Calculated properties

- TlSe-type InGaSe2 [I4/mcm]: DFT-r2SCAN V/N 25.8 Å^3/atom
- LaPdGeN [P4/nmm]: DFT-PBEsol V/N 17.1 Å^3/atom
- KYO2 [No. 194]: DFT-HSE06 V/N 16.0 Å^3/atom
- Fr2Cs2CuBr3 [No. 65]: MS1 V/N 52.1 Å^3/atom
- Cs4Mg2SnSi [No. 38]: DFT-r2SCAN V/N 45.2 Å^3/atom
- Pd4Cd4Ag [No. 44]: DFT-r2SCAN V/N 17.2 Å^3/atom
- Cu2CoBr4 [No. 121]: DFT-r2SCAN V/N 25.1 Å^3/atom
- RhAsS [No. 29]: PET-OMat-S+D3(BJ) (machine-learned potential) V/N 16.0 Å^3/atom